Computed values

| compound | symmetry | theory | result |
|---|---|---|---|
| tetragonal FePt$_{12}$Rh$_{3}$ | P4/mmm | r²SCAN with spin–orbit coupling | magnetocrystalline anisotropy energy per unit volume 0.070 MJ/m³; magnetocrystalline anisotropy (MCA) 0.10 meV per magnetic atom |
| Pu2HCl8 | P-1 | r²SCAN+rVV10 | magnetic moment per atom 0.82 μ_B/atom |
| tetragonal Hf$_{2}$MnNb | P4/mmm | r²SCAN with spin–orbit coupling | m$_{orb}$(Hf) for M ∥ c -0.013 μB; m$_{orb}$(Mn) for M ∥ c -0.026 μB; m$_{orb}$(Hf) for M ∥ a -0.037 μB |
| MgCr2S4 | P-3m1 | r²SCAN with spin–orbit coupling | m$_{orb}$(Cr) for M ∥ c -0.016 μB; m$_{orb}$(Cr) for M ∥ a -0.014 μB |